Calculated properties

According to ωB97M-V/SMD//B3LYP-D4, the 1st TS of Zr-O scission in ZrO₂ wet etching (etchant H₃PO₄, water solvent, cluster model Zr(OH)₃-OZr(OH)₃) (no further explicit waters, etchant at 1 mol/L, a path on which the metal first binds the new group; at this point: Zr-O forms) has a Wiberg bond index of the Zr–O bond to the leaving group of 0.88, an IAO charge on the central Zr atom of 1.83 e, a leaving-oxygen IAO charge of -0.83 e and a Wiberg bond index (WBI) for the incipient Zr–O bond of 0.05.

At the ωB97M-V/SMD//B3LYP-D4 level, the saddle point for acidic hydrolysis of the Zr-O bond in Zr(OH)₃-OZr(OH)₃, a cluster model of ZrO₂, by H₃O⁺ in water (1 further explicit water, etchant at 1 mol/L, hydrolysis; at this point: Zr-O breaks) shows a Wiberg bond index of the Zr–O bond to the leaving group of 0.07, an IAO charge on the central Zr atom of 1.80 e and a leaving-oxygen IAO charge of -0.84 e.

According to ωB97M-V/SMD//B3LYP-D4, the transition state in the aqueous cleavage of the Zr-O bond of Zr(OSiH3)2(OH)-OSiH3 (a cluster model of a silicate of Zr) by OH⁻ (3 further explicit waters, etchant at 1 mol/L, hydrolysis; at this point: Zr-O breaks) (remark: the vibrations don't confirm a saddle) has a Wiberg bond index of the Zr–O bond to the leaving group of 0.03, an IAO charge on the central Zr atom of 1.74 e and a leaving-oxygen IAO charge of -0.89 e.